InGaPAs (P-4m2, no. 115), -0.75% (001) biaxial strain by PET-MAD-S 1.6 (machine-learned potential) -> lowest optical phonon at the zone centre (negative if imaginary) 50.61 cm⁻¹
CoNi2GeSi2 (Pm, no. 6), (001)-plane biaxial strain: +3%, cell clamped out of plane by PBEsol -> density of states within about 0.4 eV of the Fermi level 0.301 states/eV per atom, energy relative to the unstrained cell 26.07 meV/atom, mean in-plane stress, positive in tension 11.12 GPa
Sc2BiSbSe4Te2, 2D sheet, in-plane strain: +1%, biaxial by HSE06 -> theoretical smallest direct gap 1.936 eV
InGaAl2AsP2Sb (Pm, no. 6), under +0.75% shear between [001] and [010] by PBEsol -> theoretical band gap 0.23 eV